Calculated properties

boron at a Σ3 (112)[1-10] symmetrical tilt grain boundary in face-centered cubic copper, solute coverage 1.6 atoms/nm² / r2SCAN meta-GGA (remark: this method missed its lab check) / segregation energy at the most stable site, relative to the most stable site in bulk Cu (negative = bound): -1.09 eV